DFT results

[r²SCAN+rVV10] Na2PaBr6 (space group P4_2/mnm, tetragonal), neutral V_Na center, in the sodium-rich limit: formation energy = 2.61 eV
[r2SCAN] NbO (niobium monoxide) (space group Pm-3m, cubic), neutral V_O center, in the oxygen-rich limit: formation energy = 6.08 eV